DFT results

| Crystal | Symmetry | Functional | Width of the hyperbolic region [eV] | Mean ε2 over 800–2500 nm (interband only, no Drude term) |
|---|---|---|---|---|
| ordered BaAg₃In₀.₅Al₀.₅ | #12 | DFT (r2SCAN) | 0.00 | 40 |
| Pd₄Pt₃Cu₂ | #12 | DFT (r2SCAN) | 0.00 | 59 |